Simulation summary

## monoclinic HfO2 in P21/c
LDA results
remark: doubtful: it includes the strain energy of another functional's geometry
formation energy from the elements: -4.05 eV/atom
measured: formation enthalpy = -1145 kJ/mol (monoclinic)

## rhombohedral CoFeCd$_{3}$O$_{6}$ in R$\bar{3}$c
PBE+U results
formation energy from the elements: -1.34 eV/atom

## LiRu3Si2 in P6/mmm
PBEsol results
formation energy from the elements: -0.04 eV/atom

## Ti3C2Ge in P63/mmc
r2SCAN results
formation energy from the elements: -0.99 eV/atom

## monoclinic Ta$_{3}$ZrSi$_{4}$ in Pm
revTPSS results
remark: doubtful: it includes the strain energy of another functional's geometry
formation energy from the elements: -0.64 eV/atom

## Ta4GaTe4Se4 in F-43m
r2SCAN results
formation energy from the elements: -0.69 eV/atom

## wurtzite BP
LDA results
formation energy from the elements: -0.47 eV/atom
measured: BP (phase not stated): formation enthalpy = -27.6 kcal/mol, or -0.598 eV/atom (298 K, crystalline, fluorine bomb calorimetry)

## Si5GeP8 in Pm
PBE results
formation energy from the elements: 0.03 eV/atom

## orthorhombic Pt$_{2}$GeSi in Pmc2$_{1}$
RPBE results
remark: doubtful: it includes the strain energy of another functional's geometry
formation energy from the elements: -0.50 eV/atom

## rhombohedral Pb$_{2}$Ni$_{3}$S$_{2}$ in R$\bar{3}$m
PET-OMat-S (machine-learned potential) results
formation energy from the elements: -0.33 eV/atom

## In3P2Sb in P3m1
PET-OMat-S (machine-learned potential) results
formation energy from the elements: -0.14 eV/atom

## monoclinic Al$_{3}$Ga$_{2}$P$_{2}$As$_{3}$ in Cm
PET-OMat-S (machine-learned potential) results
formation energy from the elements: -0.46 eV/atom

## trigonal Mo$_{2}$W$_{2}$S$_{5}$Se$_{3}$ in P3m1
PBE+D3(BJ) results
formation energy from the elements: -0.84 eV/atom

## tetragonal CrCa$_{3}$O$_{4}$F in I4/mcm
PBE+U results
formation energy from the elements: -3.04 eV/atom

## tetragonal NbRb$_{3}$O$_{8}$ in I$\bar{4}$2m
WC results
remark: doubtful: it includes the strain energy of another functional's geometry
formation energy from the elements: -1.45 eV/atom

## alpha-PbMgNa$_{2}$
MACE-MPA-0 (machine-learned potential) results
formation energy from the elements: -0.14 eV/atom

## monoclinic Ta$_{2}$AlLaO$_{8}$ in C2
SevenNet-0 (machine-learned potential) results
formation energy from the elements: -2.99 eV/atom

## orthorhombic AlCsH$_{4}$
PBE results
formation energy from the elements: -0.23 eV/atom
measured: AlCsH4 (phase not stated): formation enthalpy = -165 kJ/mol (298 K)

## orthorhombic TaPb$_{2}$LaO$_{6}$ in Amm2
PBE results
formation energy from the elements: -2.25 eV/atom

## monoclinic Cu$_{5}$In$_{3}$O$_{4}$ in C2/m
SevenNet-0 (machine-learned potential) results
formation energy from the elements: -0.52 eV/atom

## tetragonal TiCdO$_{2}$Se in P4/mmm
PBE results
remark: doubtful: it includes the strain energy of another functional's geometry
formation energy from the elements: -1.62 eV/atom

## 3C-GeC
PBE results
formation energy from the elements: 0.37 eV/atom

## trigonal Pb$_{2}$SbAuTe$_{5}$ in P3m1
PBEsol results
formation energy from the elements: -0.15 eV/atom

## CaMg4Nd in F-43m
PBEsol results
remark: not the ground state
formation energy from the elements: -0.09 eV/atom